DFT results

We ran PBEsol on LiC (Immm, No. 71) (remark: doubtful) and found that its distance from Li to its farthest first-shell neighbor is 2.551 Å.
We ran PBE on Li3SbNi2O6 (C2/c) (+0.75% biaxial strain in the (100) plane) and found that its distance from Li to its farthest first-shell neighbor is 2.281 Å and its strain along the (100) plane normal is -0.415 %.
When LiAg2 (P2/m, No. 10) (+1% [010] uniaxial strain) is calculated with LDA, the distance from Li to its farthest first-shell neighbor is 3.148 Å and the average Poisson strain is -0.514 %.
When Li2TeO3 (lithium tellurite) (C2/c, No. 15) (biaxial ε_∥ = -3.6%, (001) plane) is calculated with PBE+D3(BJ), the distance from Li to its farthest first-shell neighbor is 1.975 Å and the strain along the (001) plane normal is 2.934 %.
When LiBiV4O12 (P-1) (at 5 GPa) is calculated with r2SCAN, the distance from Li to its farthest first-shell neighbor is 2.184 Å and the dilatation ΔV/V is -5.070 %.
We ran PBEsol on LiMn2O3 (C2/c, No. 15) (biaxial ε_∥ = +2%, (100) plane) (remark: not the ground state) and found that its distance from Li to its farthest first-shell neighbor is 2.175 Å and its strain along the (100) plane normal is -1.783 %.
We ran PBEsol on LiNbO3 (lithium niobate) (C2/m, No. 12) (-0.5% [010] uniaxial strain) and found that its distance from Li to its farthest first-shell neighbor is 2.078 Å and its average Poisson strain is 0.072 %.
We ran LDA on AgLiS (Cmcm, No. 63) (biaxial ε_∥ = -1%, (010) plane) and found that its distance from Li to its farthest first-shell neighbor is 2.403 Å and its strain along the (010) plane normal is 0.709 %.
When Li2GaAlO4 (C2/m, No. 12) (biaxial ε_∥ = +1.5%, (010) plane) is calculated with PBEsol, the distance from Li to its farthest first-shell neighbor is 2.219 Å and the strain along the (010) plane normal is -0.504 %.
When Li2N2S3O3 (C2, No. 5) (+2% [100] uniaxial strain) is calculated with LDA (remark: doubtful), the distance from Li to its farthest first-shell neighbor is 2.252 Å.
When Na3LiZn2S4 (Imm2, No. 44) is calculated with r2SCAN, the distance from Li to its farthest first-shell neighbor is 2.337 Å.
We ran PBEsol on Li4MgGeO4 (C2/m, No. 12) (at 2.5 GPa) and found that its distance from Li to its farthest first-shell neighbor is 2.167 Å and its dilatation ΔV/V is -2.757 %.
When Li3AlAs2Mo2O14 (P-1, No. 2) (-1.2% [001] uniaxial strain) is calculated with PBE, the distance from Li to its farthest first-shell neighbor is 2.286 Å and the average Poisson strain is 0.251 %.
We ran r2SCAN on NaLiMg2F6 (Amm2) (+2% biaxial strain in the (100) plane) and found that its distance from Li to its farthest first-shell neighbor is 1.976 Å.
When clinopyroxene-type lithium metavanadate (-1.5% [001] uniaxial strain) is calculated with PBEsol, the distance from Li to its farthest first-shell neighbor is 2.230 Å and the average Poisson strain is 0.570 %.
We ran r2SCAN on Li2TaNbO6 (C2) (+1% biaxial strain in the (100) plane) and found that its distance from Li to its farthest first-shell neighbor is 2.087 Å and its strain along the (100) plane normal is 0.004 %.